First-principles data

- the gas-phase dissociative ionization e⁻ + RhCp(CO)(N2) → Rh(CO)(N2)⁺ + Cp + 2 e⁻: B2GP-PLYP-D3(BJ)//ωB97X-D3(BJ) (remark: not checked against measurements) thermochemical onset at 0 K 11.35 eV